| formula | symmetry | case | functional | remark | defect formation energy [eV] |
|---|---|---|---|---|---|
| Ba2Pt3 | C2/c | neutral Pt vacancy (site 1 of 2), 30-atom cell, Ba-rich | HSE06 | doubtful: it includes the strain energy of another functional's geometry | 0.39 |
| In5Al2P4Sb3 | Cm, no. 8 | neutral missing indium atom (site 1 of 5), 42-atom cell, from the pure elements | TM | doubtful: it includes the strain energy of another functional's geometry | 1.47 |
| Ba2Sr2Pd | P4/mmm, no. 123 | neutral interstitial argon, 30-atom cell, from the pure elements | HSE06 | doubtful: it includes the strain energy of another functional's geometry | 1.40 |
| GeSiO4 | Pmmm | neutral Si vacancy (site 2 of 2), 48-atom cell, from the pure elements | LDA | doubtful: it includes the strain energy of another functional's geometry | 15.09 |